First-principles data

Ag₃Ni₅ (space group Fmmm), -2.4% [100] uniaxial strain
functional: EAM (force field)
energy relative to the unstrained cell: 2.272 meV/atom
uniaxial stress, positive in tension: -2.349 GPa

BaVMnP2 (space group I-4m2), -0.75% biaxial strain in the (001) plane
functional: SevenNet-l3i5 (machine-learned potential)
energy relative to the unstrained cell: 0.732 meV/atom
mean in-plane stress, positive in tension: -0.820 GPa

ZnAg₂SiSSe₃ (space group Cm), biaxially strained by +1.2% in the (001) plane
functional: PET-OMAD-S (machine-learned potential)
energy relative to the unstrained cell: 1.609 meV/atom
mean in-plane stress, positive in tension: 0.962 GPa

Ni8Al2P (space group Immm), +2.4% uniaxial strain along [100]
functional: MACE-MPA-0 (machine-learned potential)
energy relative to the unstrained cell: 4.923 meV/atom
uniaxial stress, positive in tension: 5.637 GPa

hexagonal-diamond Ge (space group P6₃/mmc), biaxially strained by +4.5% in the (112̄0) plane
functional: DFT-LDA
energy relative to the unstrained cell: 42.74 meV/atom
mean in-plane stress, positive in tension: 6.287 GPa

SnPbMgTe₃ (space group P3m1), +3% [0001] uniaxial strain
functional: DFT-LDA
energy relative to the unstrained cell: 3.960 meV/atom
uniaxial stress, positive in tension: 1.544 GPa

Al₄Se₄TeS (space group Pmm2), biaxially strained by -3% in the (100) plane
functional: CHGNet 0.3.0 (machine-learned potential)
energy relative to the unstrained cell: 5.218 meV/atom
mean in-plane stress, positive in tension: -1.059 GPa

Mg₂Pb₂SSe₃ (space group P4mm), biaxially strained by -1.5% in the (110) plane
functional: GGA-PBEsol
energy relative to the unstrained cell: 5.486 meV/atom
mean in-plane stress, positive in tension: -2.414 GPa
hole mass (harmonic mean over directions): 0.403 m_e